DFT results

cesium bromide (110) covered by magnesium silicide (110) by r²SCAN+rVV10 with HSE06 band edges → E$_{v}$(film) - E$_{v}$(substrate) 4.42 eV, E$_{c}$(film) - E$_{c}$(substrate) -0.606 eV
tetragonal lead titanate (100) covered by cadmium bromide (0001) [4H polytype] by r²SCAN+rVV10 with HSE06 band edges → E$_{v}$(film) - E$_{v}$(substrate) -1.82 eV, E$_{c}$(film) - E$_{c}$(substrate) -0.791 eV
Pnma CaSnO3(100) on F-43m SiC(110) by r²SCAN+rVV10 with HSE06 band edges → E$_{v}$(film) - E$_{v}$(substrate) -2.41 eV, E$_{c}$(film) - E$_{c}$(substrate) -0.423 eV
C2/m Ga2O3(100) on F-43m SiC(110) by r²SCAN+rVV10 with HSE06 band edges → E$_{v}$(film) - E$_{v}$(substrate) -2.54 eV, E$_{c}$(film) - E$_{c}$(substrate) -0.598 eV [lab value: the interface of SiC with Ga2O3 (amorphous): valence band offset = 2.8 eV (SiC's edge is the higher, amorphous Ga2O3 with 6H-SiC, by PVD, XPS Kraut method), conduction band offset = 0.89 eV (SiC's edge is the higher, amorphous Ga2O3 with 6H-SiC, by PVD, XPS Kraut method)]